First-principles data

With PBE+rVV10L, we obtain for antiperovskite Mn3AgN (Pm-3m) a DOS near EF (about ±0.4 eV) of 0.608 states/eV per atom, a spin polarization near the Fermi level of -8.02 % and a largest single-site spin moment (m_max) of 3.276 μB. In the lab, it shows an ordered moment of 3.1 μB (for Mn).
Calculations on the neutral H interstitial (H_i) in PbGe (F-43m, #216) (calculated in a cell of 32 atoms) with DFT-LDA yield a DOS near EF (about ±0.4 eV) of 0.135 states/eV per atom.